crystal & space group & method & reflectance (450 nm) [%] & reflectance (550 nm) [%] & reflectance (633 nm) [%] & reflectance (650 nm) [%] \\
\hline
B33 ZrPt & - & r²SCAN & 47 & 49 & 53 & 54 \\
MgNi4Cu & F-43m & r²SCAN & 57 & 58 & 65 & 65 \\
Pd6PtGa2 & Fmmm & r²SCAN & 55 & 59 & 64 & 65 \\
Zr5Te4 & I4/m & r²SCAN & 37 & 41 & 48 & 48 \\